* silicon adatom on the silicon-terminated (112) face of WSi$_2$ (C11b), top atoms shifted to the lowest form found in the cut's own cell: RPBE (remark: not checked against measurements; this form of the face wouldn't be stable in equilibrium; may not be converged with the cell's size) effective formation energy (against the bulk, stoichiometric crystal at 300 °C) 0.01 eV
* Al3 Hf1 (space group I4/mmm, #139), Hf$_{\mathrm{i}}$ defect, D022 structure: RPBE (remark: not checked against measurements; its lowest form is Hf on Al's site plus Al interstitial) effective formation energy (stoichiometric crystal at 300 °C) 1.87 eV, binding energy (positive if they attract) (Hf on Al's site and Al interstitial) 0.08 eV